Relaxed structures from a DFT study of the reaction O-SiHMe(OEt)* + H2O → O-SiHMe(OH)* + EtOH (co-reactant's ligand exchange; following O-H* + SiHMe(OEt)2 → O-SiHMe(OEt)* + EtOH; the grafted Si is bonded to one O of the surface) on α-cristobalite SiO2(101) with 4.9 single silanols per nm²

They can include metastable forms, forms that only their symmetry keeps from distorting, and reference structures, such as a clean host or a free molecule. Many lattices were held, and may come from another functional. Learned potentials proposed many of the starting structures, and made any amorphous part.

A slab (1 C, 20 H, 65 O and 33 Si atoms), relaxed in r2SCAN+rVV10 with the first 40 atoms held:
119
Lattice="12.8567 0 0 -2.0524 12.6918 0 0 0 25" pbc="T T F"
H 7.08 2.814 6
H 3.353 5.987 6
H -0.375 9.16 6
H 8.755 12.333 6
H 1.73 0.184 6.474
H 10.859 3.357 6.474
H 7.132 6.53 6.474
H 3.405 9.703 6.474
O 5.86 1.102 7.332
O 2.133 4.275 7.332
O 11.262 7.448 7.332
O 7.535 10.621 7.332
Si 6.589 2.542 7.355
Si 2.862 5.715 7.355
Si -0.866 8.888 7.355
Si 8.264 12.061 7.355
Si 2.254 0.294 7.843
O 9.266 0.518 7.774
Si 11.383 3.467 7.843
O 5.539 3.691 7.774
Si 7.656 6.64 7.843
O 1.812 6.864 7.774
Si 3.929 9.813 7.843
O 10.942 10.037 7.774
O 0 2.816 7.898
O 9.129 5.989 7.898
O 5.402 9.162 7.898
O 1.675 12.335 7.898
Si 5.232 0.017 8.345
O 2.383 1.84 8.29
Si 1.505 3.19 8.345
O 11.512 5.013 8.29
Si 10.634 6.363 8.345
O 7.785 8.186 8.29
Si 6.907 9.536 8.345
O 4.058 11.358 8.29
O 7.806 2.577 8.414
O 4.078 5.75 8.414
O 0.351 8.923 8.414
O 9.48 12.096 8.414
Si 9.11 1.722 8.849
Si 1.647 8.065 8.846
O 10.41 2.679 8.863
Si 5.379 4.894 8.853
O 6.68 5.851 8.865
O 2.954 9.017 8.871
Si 10.776 11.238 8.851
O -0.772 12.187 8.868
O 1.547 3.833 9.822
O 10.686 7.021 9.814
O 6.901 10.159 9.838
O 5.259 0.611 9.85
O 8.947 1.152 10.347
O 1.415 7.467 10.329
O 10.533 10.667 10.342
O 5.198 4.324 10.355
O 0.174 2.089 11.217
O 9.216 5.34 11.18
Si 10.01 6.749 11.245
Si 4.64 0.372 11.322
Si 0.899 3.536 11.264
O 5.476 8.535 11.33
Si 6.282 9.946 11.314
O 1.782 11.654 11.325
O -0.164 4.702 11.613
O 8.991 7.946 11.591
O 3.623 1.587 11.652
O 5.296 11.163 11.692
Si 9.453 1.387 11.869
Si 5.699 4.526 11.884
Si 1.922 7.625 11.852
Si 11.068 10.819 11.861
O 3.399 7.003 12.023
O -0.319 10.161 11.973
O 10.919 0.753 12.105
O 7.176 3.919 12.111
O 9.591 2.958 12.229
Si 8.721 4.311 12.338
O 5.805 6.093 12.277
O 2.046 9.179 12.283
O -1.635 12.371 12.29
Si 12.472 1.08 12.367
O 2.062 3.585 12.387
O 11.17 6.733 12.374
Si 4.911 7.433 12.372
O 7.474 9.932 12.404
Si 1.195 10.558 12.357
O 5.787 0.388 12.457
Si -0.388 5.843 12.74
O 8.393 0.664 12.827
Si 3.39 2.741 12.765
O 4.661 3.737 12.84
O 0.901 6.822 12.821
Si 8.775 9.046 12.764
O 10.059 10.031 12.849
Si 5.115 12.303 12.849
O -0.158 1.791 13.818
O 8.938 5.031 13.788
O 4.918 8.042 13.892
O 1.315 11.135 13.863
H 9.835 4.972 14.15
H 0.741 1.736 14.174
O 3.027 2.087 14.213
O -0.744 5.147 14.169
H 8.685 7.358 14.226
O 8.469 8.298 14.172
H -0.401 4.258 14.322
H 5.777 8.276 14.268
O 5.09 11.723 14.338
H 3.609 1.404 14.558
H 4.418 11.088 14.659
H 3.59 9.133 14.772
H 0.705 8.198 14.941
O 3.293 9.932 15.241
Si 1.721 10.413 15.293
H -0.469 9.345 15.596
C 0.573 9.017 15.655
H 1.69 11.493 16.298
H 0.747 8.618 16.658
